{"formula": "trirutile magnesium tantalate", "case": "Zr-for-Ta substitution, 25% Zr-doped", "xc": "GGA-PBEsol", "unit-cell parameter a [angstrom]": 4.758, "lattice constant c [angstrom]": 9.300, "average distance from the dopant site to its 6 nearest neighbors [angstrom]": 2.086, "volume change per atom [%]": 2.560}
{"formula": "Y2Pt2BiSb(11-20)", "sg": "#160", "case": "4.7 Å thin film", "xc": "GGA-PBE", "surface formation energy [J/m^2]": 0.99}
{"formula": "CrAlB3(010)", "sg": "#8", "case": "4.4 Å thin film", "xc": "GGA-PBE", "remark": "doubtful", "average DOS within approximately ±0.2 eV of the Fermi level [states/eV per atom]": 0.532}
{"formula": "rock-salt potassium hydride", "xc": "MS2", "theoretical energy band gap [eV]": 3.97}
{"formula": "Mn3Ir", "sg": "#194", "xc": "SevenNet-l3i5 (machine-learned potential)", "formation energy [eV per atom]": -0.20}
{"formula": "CdZn3S3O", "sg": "#38", "xc": "PBE+U", "effective mass of electrons [m_0]": 0.18}
{"formula": "HfTaNbC3", "sg": "#156", "case": "neutral Hf vacancy, relative to the pure elements, supercell of 24 atoms", "xc": "r²SCAN", "formation enthalpy [eV]": 6.47}
{"formula": "beta-silicon nitride", "sg": "#176", "case": "neutral N vacancy (site 2 of 2), 28 atoms/cell", "xc": "GGA-PBE", "average outward movement of the atoms coordinating the defect site [angstrom]": -0.099, "largest atomic shift in the host crystal [angstrom]": 0.201}
{"formula": "ordered Si0.5Ge1.5N2O", "sg": "#1", "xc": "r²SCAN", "remark": "doubtful", "mh* (harmonic average over directions) [m_0]": 2.761}
{"formula": "TaGa2Al", "sg": "#119", "xc": "GGA-PBE", "average DOS within approximately ±0.2 eV of the Fermi level [states/eV per atom]": 0.152, "avg. Fermi velocity vF [10⁵ m/s]": 3.854}
{"formula": "rhombohedral Bi", "sg": "R-3m", "case": "(10-11) surface, 15.1 Å film", "xc": "GGA-PBE", "surface formation energy [J/m^2]": 0.30, "experimental value": "Bi (phase not stated): mean surface energy = 0.55 J/m² (523 K, approximate value)"}
{"formula": "ordered AgIn0.5Ga0.5Se2(100)", "sg": "#82", "case": "9.0 Å thin film", "xc": "r²SCAN", "electron affinity (EA) [eV]": 4.93}